Calculated properties

Al6N2P3As (P3m1), at 4 GPa; PBEsol; reflectance (589 nm) 26.94 %; n at 589 nm 3.152; extinction coefficient κ (λ = 589 nm) 0.130; n at 193 nm 1.789; extinction coefficient κ (λ = 193 nm) 2.563
ScBiSb2S3Te3 (No. 6); mTASK; reflectance (589 nm) 44.17 %; n at 589 nm 4.680; extinction coefficient κ (λ = 589 nm) 1.126; n at 193 nm 1.001; extinction coefficient κ (λ = 193 nm) 1.852